Compound & Symmetry & System & Method & Remark & Result \\
\hline
rhombohedral La$_{2}$AlGaO$_{6}$ & R$\bar{3}$, #148 & - & SevenNet-0 (machine-learned potential) & - & shear modulus (Hill average) 76.87 GPa; Young's modulus (Hill average) 199.8 GPa; elastic constant C11 279.0 GPa; elastic constant C12 130.1 GPa; elastic constant C13 96.72 GPa; elastic constant C33 294.1 GPa \\
rhombohedral Ga$_{2}$Al$_{2}$P$_{3}$Sb & R3m, #160 & - & GFN1-xTB (tight binding) & - & shear modulus (Hill average) 27.81 GPa; Young's modulus (Hill average) 73.53 GPa; elastic constant C11 107.7 GPa; elastic constant C12 57.25 GPa; elastic constant C13 39.13 GPa; elastic constant C33 133.6 GPa \\
CoNi7Si2 & I4/mmm & - & MACE-MPA-0 (machine-learned potential) & not the ground state & shear modulus (Hill average) 61.94 GPa; Young's modulus (Hill average) 166.3 GPa; elastic constant C11 244.5 GPa; elastic constant C12 125.0 GPa; elastic constant C13 155.9 GPa; elastic constant C33 220.1 GPa \\
Ti3Mo5 & Imm2 & - & EAM (force field) & - & shear modulus (Hill average) 89.42 GPa; Young's modulus (Hill average) 231.3 GPa; Poisson's ratio (Hill average) 0.294; longitudinal speed of sound in a polycrystal 6.196 km/s; transverse speed of sound in a polycrystal 3.349 km/s; elastic Debye temperature 439.5 K \\
cubic antiperovskite Ca$_{3}$GeO & Pm$\bar{3}$m, #221 & - & DFT (LDA) & - & shear modulus (Hill average) 57.74 GPa; Young's modulus (Hill average) 136.3 GPa; elastic constant C11 152.5 GPa; elastic constant C12 30.40 GPa; elastic constant C44 55.63 GPa; Poisson's ratio (Hill average) 0.180 \\
Cu2ZnTiS4 & I-4 & - & DFT-PBEsol & - & shear modulus (Hill average) 21.62 GPa; Young's modulus (Hill average) 59.97 GPa; elastic constant C11 107.8 GPa; elastic constant C12 77.69 GPa; elastic constant C13 78.67 GPa \\
rhombohedral LaCo$_{12}$B$_{6}$ & R$\bar{3}$m, #166 & - & SevenNet-0 (machine-learned potential) & - & shear modulus (Hill average) 78.78 GPa; Young's modulus (Hill average) 208.8 GPa; elastic constant C11 310.6 GPa; elastic constant C12 148.1 GPa; elastic constant C13 145.6 GPa; elastic constant C33 291.1 GPa \\
monoclinic HfNb$_{4}$N$_{5}$ & C2/m, #12 & - & PET-OMat-S (machine-learned potential) & - & shear modulus (Hill average) 117.2 GPa; Young's modulus (Hill average) 307.0 GPa; Poisson's ratio (Hill average) 0.310; longitudinal speed of sound in a polycrystal 6.815 km/s; transverse speed of sound in a polycrystal 3.577 km/s; elastic Debye temperature 531.7 K \\
rhombohedral SrNbSb$_{2}$ & R$\bar{3}$m, #166 & - & PET-OMAD-S (machine-learned potential) & - & shear modulus (Hill average) 26.18 GPa; Young's modulus (Hill average) 69.23 GPa; elastic constant C11 94.73 GPa; elastic constant C12 32.49 GPa; elastic constant C13 62.27 GPa; elastic constant C33 93.19 GPa \\
rhombohedral NiCu$_{4}$Al$_{2}$ & R$\bar{3}$m, #166 & - & EAM (force field) & doubtful: it relaxed to a cell whose proportions differ from the given one's by over 8% & shear modulus (Hill average) 23.53 GPa; Young's modulus (Hill average) 64.28 GPa; elastic constant C11 112.7 GPa; elastic constant C12 59.73 GPa; elastic constant C13 54.20 GPa; elastic constant C33 167.0 GPa \\
orthorhombic B$_{4}$P$_{3}$Sb & Amm2, #38 & - & GFN1-xTB (tight binding) & - & shear modulus (Hill average) 114.1 GPa; Young's modulus (Hill average) 272.5 GPa; Poisson's ratio (Hill average) 0.194; Vickers hardness (empirical estimate) 17.23 GPa; longitudinal speed of sound in a polycrystal 8.578 km/s \\
hexagonal CsLuTe$_{2}$ & P6$_{3}$/mmc, #194 & - & MACE-MPA-0 (machine-learned potential) & - & shear modulus (Hill average) 12.99 GPa; Young's modulus (Hill average) 32.74 GPa; elastic constant C11 36.49 GPa; elastic constant C12 14.21 GPa; elastic constant C13 13.19 GPa; elastic constant C33 53.03 GPa \\
triclinic AgBiS & P1, #1 & - & PET-OMat-S (machine-learned potential) & - & shear modulus (Hill average) 5.83 GPa; Young's modulus (Hill average) 15.73 GPa; Poisson's ratio (Hill average) 0.350; longitudinal speed of sound in a polycrystal 1.910 km/s; transverse speed of sound in a polycrystal 0.918 km/s; elastic Debye temperature 101.3 K \\
triclinic C$_{16}$H$_{22}$Se$_{8}$ & P$\bar{1}$, #2 & - & rVV10 & - & shear modulus (Hill average) 2.85 GPa; Young's modulus (Hill average) 7.85 GPa; Poisson's ratio (Hill average) 0.375 \\
orthorhombic ordered Hg$_{0.75}$Zn$_{0.25}$S & Amm2, #38 & with the lattice vectors of Hg$_{3}$ZnSe$_{4}$ & Stillinger-Weber (force field) & doubtful: a control may not isolate what it is meant to, or may not be quite as described & shear modulus (Hill average) 26.06 GPa; Young's modulus (Hill average) 66.65 GPa \\
orthorhombic Fe$_{4}$Ag$_{3}$Pt$_{2}$ & Imm2, #44 & - & EAM (force field) & - & shear modulus (Hill average) 57.10 GPa; Young's modulus (Hill average) 153.4 GPa; Poisson's ratio (Hill average) 0.343; longitudinal speed of sound in a polycrystal 4.377 km/s; transverse speed of sound in a polycrystal 2.138 km/s; elastic Debye temperature 297.8 K \\
rhombohedral Ti$_{4}$Mo & R$\bar{3}$m, #166 & - & EAM (force field) & - & shear modulus (Hill average) 47.38 GPa; Young's modulus (Hill average) 126.3 GPa; elastic constant C11 219.8 GPa; elastic constant C12 93.80 GPa; elastic constant C13 67.93 GPa; elastic constant C33 233.5 GPa \\
trigonal K$_{2}$MgCoH$_{6}$ & P$\bar{3}$m1, #164 & - & MACE-MPA-0 (machine-learned potential) & - & shear modulus (Hill average) 15.30 GPa; Young's modulus (Hill average) 38.81 GPa; elastic constant C11 48.03 GPa; elastic constant C12 18.64 GPa; elastic constant C13 3.29 GPa; elastic constant C33 113.7 GPa \\
tetragonal Mo$_{2}$Ag$_{2}$NiAl$_{3}$ & P4mm, #99 & - & EAM (force field) & - & shear modulus (Hill average) 32.19 GPa; Young's modulus (Hill average) 86.84 GPa; elastic constant C11 123.2 GPa; elastic constant C12 90.90 GPa; elastic constant C13 80.90 GPa; elastic constant C33 113.3 GPa \\
orthorhombic ThTeF$_{2}$ & Pmmn, #59 & - & SevenNet-l3i5 (machine-learned potential) & doubtful: it relaxed to a cell whose proportions differ from the given one's by over 8% & shear modulus (Hill average) 27.26 GPa; Young's modulus (Hill average) 74.43 GPa; Poisson's ratio (Hill average) 0.365; longitudinal speed of sound in a polycrystal 3.926 km/s; transverse speed of sound in a polycrystal 1.808 km/s; elastic Debye temperature 224.2 K \\
tetragonal Fe$_{4}$PtPd$_{3}$ & P4/mmm, #123 & - & EAM (force field) & - & shear modulus (Hill average) 56.19 GPa; Young's modulus (Hill average) 152.9 GPa; elastic constant C11 280.6 GPa; elastic constant C12 112.0 GPa; elastic constant C13 164.0 GPa; elastic constant C33 203.0 GPa \\
tetragonal NbTiN & P4/nmm, #129 & with the lattice vectors of NbCrN & MACE-MPA-0 (machine-learned potential) & - & shear modulus (Hill average) 137.4 GPa; Young's modulus (Hill average) 369.6 GPa; elastic constant C11 539.5 GPa; elastic constant C12 363.2 GPa; elastic constant C13 285.6 GPa; elastic constant C33 628.3 GPa \\
rhombohedral Sc$_{3}$FeSe$_{6}$ & R$\bar{3}$, #148 & - & DFT (r2SCAN) & - & shear modulus (Hill average) 24.67 GPa; Young's modulus (Hill average) 65.70 GPa; elastic constant C11 97.77 GPa; elastic constant C12 43.63 GPa; elastic constant C13 51.20 GPa; elastic constant C33 98.39 GPa \\
orthorhombic MgZn$_{3}$Se$_{2}$Te$_{2}$ & Pmm2, #25 & - & PET-OMat-S+D3(BJ) (machine-learned potential) & - & shear modulus (Hill average) 20.64 GPa; Young's modulus (Hill average) 54.57 GPa; Poisson's ratio (Hill average) 0.322; longitudinal speed of sound in a polycrystal 3.966 km/s; transverse speed of sound in a polycrystal 2.031 km/s; elastic Debye temperature 227.8 K \\
tetragonal Ti$_{5}$Au & P4/mmm, #123 & - & PET-OMat-S (machine-learned potential) & - & shear modulus (Hill average) 47.32 GPa; Young's modulus (Hill average) 123.4 GPa; elastic constant C11 170.2 GPa; elastic constant C12 53.14 GPa; elastic constant C13 87.57 GPa; elastic constant C33 145.1 GPa \\
tetragonal ordered Sn$_{0.5}$Ge$_{0.5}$Te & P4/mmm, #123 & - & DFT (LDA) & - & shear modulus (Hill average) 38.77 GPa; Young's modulus (Hill average) 93.57 GPa; elastic constant C11 102.1 GPa; elastic constant C12 58.66 GPa; elastic constant C13 -0.22 GPa; elastic constant C33 157.7 GPa \\
IrNbSr2O6 & Fm-3m & - & DFT (r2SCAN) & - & shear modulus (Hill average) 80.09 GPa; Young's modulus (Hill average) 211.3 GPa; elastic constant C11 378.4 GPa; elastic constant C12 103.1 GPa; elastic constant C44 54.85 GPa \\
InSbSe2 & P4/mmm & - & GAM & doubtful: the cell is unstable against strain in DFT & shear modulus (Hill average) 11.91 GPa; Young's modulus (Hill average) 32.45 GPa; elastic constant C11 48.83 GPa; elastic constant C12 35.06 GPa; elastic constant C13 33.41 GPa; elastic constant C33 52.43 GPa \\
tetragonal ScAuHg & P4/mmm, #123 & with the lattice vectors of ScAuAg & PET-OMAD-S (machine-learned potential) & - & shear modulus (Hill average) 39.93 GPa; Young's modulus (Hill average) 109.6 GPa; elastic constant C11 162.2 GPa; elastic constant C12 146.3 GPa; elastic constant C13 111.4 GPa; elastic constant C33 223.3 GPa \\
orthorhombic Pb$_{4}$CdTe$_{5}$ & Immm, #71 & - & PET-OMat-S (machine-learned potential) & - & shear modulus (Hill average) 15.03 GPa; Young's modulus (Hill average) 39.91 GPa; Poisson's ratio (Hill average) 0.328; longitudinal speed of sound in a polycrystal 2.764 km/s; transverse speed of sound in a polycrystal 1.399 km/s; elastic Debye temperature 143.9 K \\
Zn5CdS2Se4 & P1 & - & PET-MAD-S 1.6 (machine-learned potential) & - & shear modulus (Hill average) 27.70 GPa; Young's modulus (Hill average) 72.40 GPa; Poisson's ratio (Hill average) 0.307; longitudinal speed of sound in a polycrystal 4.447 km/s; transverse speed of sound in a polycrystal 2.348 km/s; elastic Debye temperature 276.6 K \\
orthorhombic HgCd$_{2}$SnS$_{4}$ & Cmmm, #65 & - & PET-MAD-S 1.6 (machine-learned potential) & - & shear modulus (Hill average) 20.33 GPa; Young's modulus (Hill average) 55.07 GPa; Poisson's ratio (Hill average) 0.355; longitudinal speed of sound in a polycrystal 3.706 km/s; transverse speed of sound in a polycrystal 1.758 km/s; elastic Debye temperature 212.7 K \\